Simulation summary

r2SCAN run on TiAl2 (I41/amd), (001) surface finished: surface energy = 1.72 J/m2
r2SCAN+rVV10 run on Sc3Ge6SbTe12(11-1) slab (P-1, #2) finished: surface energy = 0.43 J/m2
r2SCAN run on Co-Ru-Al compound Co2RuAl3 (P-3m1, #164), (10-10) surface, nonmagnetic calculation finished: surface energy = 2.83 J/m2
r2SCAN run on Zr6CO2 (P-31m), (10-10) surface finished: surface energy = 1.66 J/m2
r2SCAN run on yttrium nickel rhodium antimonide Y3Ni2RhSb3 (Pnma, #62), (121) surface, nonmagnetic calculation finished: surface energy = 1.16 J/m2
r2SCAN run on Ta2Co2GeSi (P-4m2), (201) surface, no spin (remark: may be polar) finished: surface energy = 2.90 J/m2
r2SCAN run on strontium platinum oxide Sr2PtO4 (P-62m, #189), (20-21) surface (remark: may be polar) finished: surface energy = 1.29 J/m2
r2SCAN run on Sr12RuGe3H6O4 (Im-3), (310) surface (remark: may be polar) finished: surface energy = 0.93 J/m2
r2SCAN run on scandium tantalum carbide Sc2Ta3C5 (C2/m, #12), (31-2) surface finished: surface energy = 1.63 J/m2
r2SCAN run on Zn5Ga16Sn3SbAs23(100) slab (P1, #1) finished: surface energy = 0.68 J/m2
r2SCAN+rVV10 run on strontium calcium iodide SrCaI4 (P2/c, #13), (11-1) surface (remark: perhaps lowered by a distortion) finished: surface energy = 0.26 J/m2
r2SCAN run on Zn8Se7S(331) slab (F-43m, #216) finished: surface energy = 0.58 J/m2
r2SCAN+rVV10 run on Ra2P2S6(001) slab (P-1, #2) finished: surface energy = 0.27 J/m2
r2SCAN+rVV10 run on cesium yttrium oxide CsYO2 (R-3m, #166), (10-17) surface finished: surface energy = 0.62 J/m2
r2SCAN run on lithium aluminum boride LiAlB8 (Pmn21, #31), (120) surface finished: surface energy = 2.04 J/m2
r2SCAN run on niobium cobalt nickel silicide Nb3Co2NiSi3 (Pnma, #62), (011) surface finished: surface energy = 2.63 J/m2
r2SCAN run on Cs2Ba4CuZn4Ge4Si25(112) slab (I-4, #82) finished: surface energy = 0.91 J/m2
r2SCAN run on TlAg16Ga7B8O32(110) slab (I-4, #82) finished: surface energy = 0.85 J/m2
r2SCAN run on Li-Hf-Rh-Ga compound LiHfRh4Ga2 (P4/mmm, #123), (112) surface finished: surface energy = 1.89 J/m2
PBEsol run on Pd6Ga2B (Fm-3m), (211) surface finished: surface energy = 1.54 J/m2
PBEsol run on Nd-Ni-In compound Nd2NiIn (Cmcm, #63), (010) surface, nonmagnetic calculation finished: surface energy = 0.87 J/m2
r2SCAN run on ScHf3N4Te2(0001) slab (P-3m1, #164) finished: surface energy = 0.45 J/m2
r2SCAN run on Sc15Hf6Hg4Cd2B36 (C2/m), (001) surface finished: surface energy = 0.73 J/m2
r2SCAN+rVV10 run on MgCdSb4SiBr8 (Cm), (001) surface finished: surface energy = 0.10 J/m2